According to SevenNet-0 (machine-learned potential), Cs2LiInCl6 in R-3m has an enthalpy of formation of -1.74 eV/atom.
According to DFT (PBE), a hexagonal BiGaInI(10-10) slab in P63mc (8.8 Å film) (remark: doubtful) has a density of electronic states g(E) within roughly 0.2 eV on either side of the Fermi level of 0.096 states/eV per atom.
At the DFT (PBEsol) level, the (11-20) surface of NiAs-type PtSb in P63/mmc (10.6 Å film) shows a density of electronic states g(E) within roughly 0.2 eV on either side of the Fermi level of 0.537 states/eV per atom.
At the DFT (PBEsol) level, a neutral V_Be center (next to 3 P) in hexagonal Be2K2AsP in P-6m2 (24-atom cell) shows a mean radial shift ⟨Δr⟩ of the defect's first neighbours (negative if inward) of 0.184 Å and a displacement d_max of the most displaced host atom of 0.184 Å.
According to DFT (PBEsol), the (001) surface of Co3Se4 in C2/m (15.8 Å film) has a vacuum work function of 5.07 eV.
According to DFT (PBE), a 2D sheet of Zr3Cl2F4 has a calculated bandgap energy of 1.32 eV.
At the DFT (LDA) level, a 2D sheet of monoclinic Sn2SSe3 in Pm (1 layer) (remark: doubtful) shows a conduction band minimum below the vacuum level of 5.59 eV.
At the DFT (PBEsol) level, a rhombohedral NiPtTe2(11-20) slab in R3m (3.9 Å film) shows a conduction band minimum below the vacuum level of 4.81 eV.
At the DFT (r2SCAN) level, tetragonal SnPb4Se5 in I4/mmm shows a mh* (harmonic average over directions) of 0.143 m_0.
At the DFT (PBEsol) level, a neutral Mg_Zn center (site 1 of 2) in trigonal Zn2CdMg3O6 in P3m1 (36-atom cell, from the pure elements) (remark: doubtful: it includes the strain energy of another functional's geometry) shows a defect formation enthalpy ΔHf of -2.38 eV.
According to AM05, a cubic GaMo4S8(001) slab in F-43m (14.5 Å film) (remark: doubtful) has a vacuum work function of 4.86 eV.
At the AM05 level, a trigonal Si3CGe2(11-20) slab in P3m1 (5.5 Å film) (remark: doubtful: it includes the strain energy of another functional's geometry) shows a surface energy σ of 0.75 J/m^2.
According to DFT (PBEsol), a neutral Li interstitial in WCr3O8 in Cmmm (24-atom cell) has a density of electronic states g(E) within roughly 0.4 eV on either side of the Fermi level of 0.297 states/eV per atom, a spin polarisation of the electronic states near the Fermi level of 52.86 %, a total spin magnetic moment of the cell of 16.3 μB and a highest spin magnetic moment among all atomic sites of 2.556 μB.
According to DFT (PBE), Pb substituting for Li (site 1 of 2) in Li2TaNbO6 in R3 (1 in 8) has a lattice constant a of 5.340 Å, a unit-cell edge length c of 13.91 Å, an average bond length at the dopant site (6 nearest neighbors) of 2.529 Å and a ΔV/V (per-atom volumes) of 5.552 %.
At the DFT (PBEsol) level, the (11-20) surface of NiAl3 in R-3m (7.0 Å film) shows an average nearest-neighbor distance ⟨dNN⟩ of 2.476 Å, a height difference between the highest and lowest nuclei in the film of 5.677 Å and a minimum interatomic distance of 2.312 Å.
At the PET-OMat-S (machine-learned potential) level, hexagonal NbTa2N3 in P-62c shows a C44 of 189.0 GPa.
According to DFT (PBE), a Nb_W center in hexagonal MoWS4 in P-6m2 (1 in 4) (remark: doubtful: it includes the strain energy of another functional's geometry) has a substitution energy of -0.58 eV.
At the DFT (PBEsol) level, tetragonal RuFe3Cr4N2 in I4/mmm (remark: doubtful) shows a mean atomic volume of 10.4 Å3/atom.
According to SCAN, a W_Mo center in hexagonal MoNbSe4 in P-6m2 (1 in 4) has a density of electronic states g(E) within roughly 0.4 eV on either side of the Fermi level of 0.385 states/eV per atom.
At the DFT (LDA) level, a 2D sheet of monoclinic GaCuI4 in C2/m (1 layer) shows a vacuum work function of 4.92 eV.
At the r2SCAN+rVV10 level, a Pd_Cu center in monoclinic AlInCu2O4 in C2/m (25% Pd) shows a total spin magnetic moment of the cell of 1 μB and a highest spin magnetic moment among all atomic sites of 0.466 μB.
At the PET-MAD-S 1.6 (machine-learned potential) level, a neutral Ga_Al center in trigonal AlGaInAs3 in P3m1 (24-atom cell, from the pure elements) shows a defect formation enthalpy ΔHf of 0.35 eV.
According to DFT (LDA), a monoclinic Al2Ga3P5(010) slab in Cm (7.7 Å film) has an ionization potential of 5.68 eV.
At the DFT (PBEsol) level, monoclinic VNbTa2O10 in Pm shows an enthalpy of formation of -2.62 eV/atom.
According to PBEsol+D3(BJ), Zn substituting for Ga in In3GaSe2S2 in P3m1 (under -3% of biaxial strain in the (0001) plane, 1 in 4) (remark: doubtful: it includes the strain energy of another functional's geometry) has a substitution energy of 0.95 eV.
According to DFT (r2SCAN), trigonal Ta2Te3S in P3m1 (remark: doubtful: it includes the strain energy of another functional's geometry) has an enthalpy of formation of -0.54 eV/atom.
According to PBE0@PBE, a tetragonal LaSi2NbO8(100) slab in I-4m2 (7.0 Å film) has an ionization potential of 8.71 eV.
At the r2SCAN+rVV10 level, tetragonal V2InYO8 in I-4 (remark: doubtful: it includes the strain energy of another functional's geometry) shows a mixing enthalpy with respect to I41/a YVO4 and I41/a InVO4 of 7.254 meV per atom.
At the SCAN level, an orthorhombic PdSeS(010) slab in Pca21 (17.1 Å film) shows a vacuum work function of 5.18 eV.
According to PBE+D3(BJ), an orthorhombic Al2GaP2As(010) slab in Imm2 (5.9 Å film) has a calculated Eg (direct) of 0.741 eV.
According to hybrid DFT (HSE06), monoclinic WMo2Se3Te3 in Cm (remark: doubtful: it includes the strain energy of another functional's geometry) has a mixing enthalpy with respect to R3m MoSeTe and R3m WSeTe of -2.189 meV per atom.
At the r2SCAN+D3(BJ) level, a Sb_S center (site 2 of 2) in trigonal molybdenum sulfide selenide in P-3m1 (1 in 12) shows a lattice constant a of 3.251 Å, an average bond length at the dopant site (3 nearest neighbors) of 2.749 Å and a ΔV/V (per-atom volumes) of 1.300 %.